[PET-OMat-S (machine-learned potential)] Ni5Ru (Cmmm): bulk modulus = 193 GPa
[DFT (r2SCAN)] gold (Cmcm): bulk modulus = 150 GPa [experiment: Au (fcc, Fm-3m): bulk modulus = 173 GPa]
[PET-OMat-S (machine-learned potential)] Mg5Cd2S7 (R3m): bulk modulus = 54 GPa
[DFT (r2SCAN)] Al2In6O (Fm-3m): bulk modulus = 45 GPa
[SevenNet-l3i5 (machine-learned potential)] VTaGe (I4/mmm): bulk modulus = 185 GPa
[MACE-MPA-0 (machine-learned potential)] Pb3Hg3SeTe5 (Cm): bulk modulus = 23 GPa
[DFT (r2SCAN)] RuNbN (P4/nmm): bulk modulus = 299 GPa
[MACE-MPA-0 (machine-learned potential)] Ga2Fe5Ge (I4/mmm): bulk modulus = 146 GPa
[DFT (PBEsol)] KRb5Cu2Br4 (C2/m), on the lattice of KRb5Au2Br4: bulk modulus = 12 GPa
[DFT (r2SCAN)] TiPdGe (P-6m2): bulk modulus = 160 GPa
[DFT (r2SCAN)] Pt3Mo (Pm-3m): bulk modulus = 267 GPa
[DFT (r2SCAN)] NiFeBaP2 (F222): bulk modulus = 76 GPa
[DFT (r2SCAN)] Ag7Co (Fm-3m) (remark: not the ground state): bulk modulus = 108 GPa
[DFT (PBEsol)] InAl3N4 (R3m): bulk modulus = 180 GPa
[DFT (PBEsol)] Co3Bi (I4/mmm): bulk modulus = 175 GPa
[DFT (r2SCAN)] TaAlRu (Pmma): bulk modulus = 195 GPa
[DFT (PBEsol)] PtRuLaSi2 (P4/nmm): bulk modulus = 159 GPa
[hybrid DFT (HSE06)] B2PSb (I-42d): bulk modulus = 140 GPa
[PET-MAD-S 1.6 (machine-learned potential)] GaCu3Pd4 (Cmmm), Cmmm ordering, 42% unlike pairs: bulk modulus = 138 GPa
[MACE-MPA-0 (machine-learned potential)] CdPt5Pd2 (I4/mmm): bulk modulus = 187 GPa
[AM05] TaAg2LiSe4 (P-42m): bulk modulus = 18 GPa
[hybrid DFT (HSE06)] vacancy-ordered double perovskite cesium hexachlorotellurate(IV) (Fm-3m): bulk modulus = 9 GPa
[EAM (force field)] NiPtCo2 (Pmma): bulk modulus = 190 GPa
[DFT (PBEsol)] Rb2CaMgSb2 (P-4m2): bulk modulus = 21 GPa
[MACE-MPA-0 (machine-learned potential)] NbGe2 (Pnma): bulk modulus = 163 GPa
[DFT (PBEsol)] NbRu5Ge4 (P4/mmm): bulk modulus = 246 GPa
[MACE-MPA-0 (machine-learned potential)] MnNi3Lu2Ge4 (P-4m2): bulk modulus = 105 GPa
[DFT (LDA)] PSeCl (P2_1/m): bulk modulus = 31 GPa
[PET-OMat-S (machine-learned potential)] Y3Hg4Al2 (C2/m): bulk modulus = 68 GPa
[PET-OMat-S (machine-learned potential)] CuBiBaTe2Se (Cmc2_1): bulk modulus = 34 GPa
[MACE-MPA-0 (machine-learned potential)] Zr2MnIn2S6 (C2/m): bulk modulus = 28 GPa
[PET-OMat-S (machine-learned potential)] SnCu2SiP4 (I-4): bulk modulus = 80 GPa